formula; space group; case; method; remark; result
Nb2PtPd9 intermetallic; P4/mmm, No. 123; Au dopant on a Pd site (site 3 of 4), 1-in-18 replacement; r2SCAN meta-GGA; -; "unit cell dimension a 3.956 Å; lattice parameter c 11.76 Å; average of the 12 shortest interatomic distances from the doping site 2.783 Å; per-atom volume change ΔV/V0 0.787 %"
Ta2Se3; P21/m; (110) surface, 5.9 Å film; r2SCAN meta-GGA; -; surface energy γ 0.3 J/m^2
NiCu3 intermetallic; P-6m2, No. 187; (11-20) surface, 3.7 Å thick film; DFT (PBEsol); -; surface energy γ 2.1 J/m^2
triclinic TaBiO4; -; Ru dopant on a Ta site (site 1 of 2), 1-in-4 replacement; BLYP; -; total magnetic moment per cell 3 Bohr magnetons
Ba4CaAg; P4/mmm; -; DFT (PBEsol); without LO-TO splitting; highest-frequency Γ mode without LO–TO splitting 117 1/cm
monoclinic Ga2S3; Cc; Bi substituting for S (site 2 of 3), 1 in 18; MS2; doubtful; "total magnetic moment per cell 0.347 Bohr magnetons; maximum spin magnetic moment on a single atom 0.096 Bohr magnetons"
WIr; P4/mmm; (110) surface, 11.7 Å film; r2SCAN meta-GGA; -; electron work function 4.8 eV
KV5S8; C2/m; -; DFT (PBEsol); -; "unit cell dimension a 17.09 Å; b 3.200 Å; lattice parameter c 8.357 Å"
lead tin sulfide PbSnS2; P2_1/c, No. 14; nanosheet, 3-layer stack; r2SCAN meta-GGA; -; E_vac − E_VBM 4.5 eV
Sc4Ru3Co intermetallic; I4/mmm, No. 139; neutral vacant Sc site, 32-atom host supercell; DFT (PBEsol); -; average DOS within approximately ±0.4 eV of the Fermi level 1.023 states/eV per atom
CoNiCu4 intermetallic; P3m1, No. 156; (11-20) surface, 3.7 Å thick film; DFT (PBEsol); -; "average nearest-neighbor distance 2.378 Å; slab thickness between the outermost nuclei 2.420 Å; smallest interatomic separation 2.155 Å"
tantalum niobium phosphide Ta2NbP3; -; (10-10) slab, ~10 Å thick ({11-20} of the parent hexagonal lattice), outermost Ta replaced by W; HSE06 hybrid DFT; -; electron work function 4.4 eV
ZnSnBi2; I-42d; (110) surface, 4.6 Å film; HSE12s; doubtful: it includes the strain energy of another functional's geometry; surface energy γ 0.3 J/m^2
lithium chromium bromide LiCrBr4; -; neutral Cr on the Li site in a sheet, 36-atom host supercell; DFT (PBEsol); -; "computed largest Eg near the Fermi energy 1.003 eV; computed highest occupied to lowest unoccupied eigenvalue gap 0.000 eV"
SnAsTe3; R3m, No. 160; nanosheet, 1L; rVV10; -; electron work function 5.1 eV
Ba2AgIn7 intermetallic; C222, No. 21; Zn dopant on an In site (site 1 of 5), 1-in-21 replacement; r2SCAN meta-GGA; -; substitution energy 0.3 eV